Computed values

Al1 Ga1 Mg1 S3 Se1 in Cc was studied in r²SCAN0 (remark: doubtful: it includes the strain energy of another functional's geometry), where its configurational energy (P1 ordering taken as zero) equals 41.95 meV/atom.
PbCd3S4 in Pm (+2.25% biaxial strain in the (001) plane, other dimensions held) was studied in TM (remark: doubtful: it relaxed to a cell whose proportions differ from the given one's by over 8%), where its calculated minimum direct band gap equals 1.663 eV.